Calculated properties

We ran GGA-PBE on Sc4CuAg3 (Im-3m, #229) and found that its density is 6.00 g/cm³, its energy above competing phases is 17 meV/atom, its cohesive energy is 3.72 eV/atom and its states at Fermi level is 0.75 per eV per atom.

We ran r²SCAN on CaAcV2O6 (Pmc21, #26) and found that its density is 6.60 g/cm³, its energy above competing phases is 7 meV/atom, its cohesive energy is 6.35 eV/atom and its states at Fermi level is 0.18 per eV per atom.